Simulation summary

When TaCo5 (space group Cmmm) is calculated with DFT-LDA (remark: doubtful: it includes the strain energy of another functional's geometry), the ΔH_f is -0.11 eV per atom.

We ran PET-MAD-S 1.6 (machine-learned potential) on RbSc2F7 (space group Cmmm) and found that its ΔH_f is -4.09 eV per atom.

When Zr2WN (space group P6_3/mmc) is calculated with DFT (PBEsol), the ΔH_f is -0.70 eV per atom.

We ran MACE-MPA-0 (machine-learned potential) on LaCuAl2Ga (space group I4mm) and found that its ΔH_f is -0.55 eV per atom.